With r²SCAN, we obtain for Al$_{2}$CTi$_{6}$ in No. 225 a plasma frequency ω$_{p}$ of 1.97 eV, an rms electron group velocity at E$_{F}$ of 1.36 ×10⁵ m/s, a resistivity–mean free path product (ρλ) of 20.0 ×10⁻¹⁶ Ω m² and a current spin polarization of -2 %.